Simulation summary

(101)-oriented alpha-cristobalite SiO$_2$ with 4.9 Q3 Si-OH surface sites per nm², band of the O-H stretch of OH bonded to Si (one mode per cell) at the reacting site after the step Ta-O-H* + HfCl4 → Ta-O-HfCl3* + HCl (earlier: TaCl5 binds at O-H and loses Cl as HCl, then H2O replaces the grafted group's Cl with OH, releasing HCl (four times)), cell area 1.6 nm² | GGA-PBEsol (remark: not checked against measurements; the product may have lower forms; rough, from few k-points) | absolute IR intensity A per cell (E ∥ surface, both directions summed) 370 km/mol